Computed values

amorphous HfO2 with 6.7 OH per nm², reaction [C6H6N]* + HfCp(OMe)3 → OMe* + [C6H6N]Hf(C5H5)(OMe)2 (HfCp(OMe)3 = (cyclopentadienyl)trimethoxohafnium) at a full inhibitor layer of aniline (bound by aniline + OH* → C6H6N* + H2O; 4.2 per nm²), less one molecule per cell,, 1.19 nm² cell, gas at 10 Pa | transition-state theory on HSE06-D3(BJ)//r²SCAN+rVV10 (remark: not checked against measurements; from a constrained structure, not a true saddle; in the adsorbed product the ligand only bridges to the surface; one patch of a glass that a learned potential made; the products lie above the transition state; with estimated vibrations) | log10 of the net rate per site in s⁻¹, ignoring competing reactions (150 °C): -11.8 | log10 of the net rate per site in s⁻¹, ignoring competing reactions (250 °C): -11.4 | log10 of the net rate per site in s⁻¹, ignoring competing reactions (350 °C): -11.1